According to PBE, La4CoIn in F-43m has a lattice constant a of 14.15 Å.